When ZnAl2HfN4 in I-42m is calculated with DFT-PBEsol, the density is 6.226 g/cm3, the nearest-neighbor distance averaged over all atoms is 1.942 Å, the lattice parameter a is 4.492 Å, the length of lattice vector c is 9.357 Å and the average distance from the Hf site to its 4 nearest neighbors is 2.037 Å.
When ZnInGaSnN4 in Aem2 (ordered, space group Cm, 100% unlike pairs) is calculated with AM05, the m_e* is 0.05 m₀.
When Sc4TiCd5 intermetallic in P4/mmm (-1% (110) biaxial strain) is calculated with hybrid DFT (HSE06), the calculated band gap E_g is 0.00 eV.
We ran HISS on Mg2CdY3Cu3 in Amm2 and found that its calculated band gap E_g is 0.00 eV.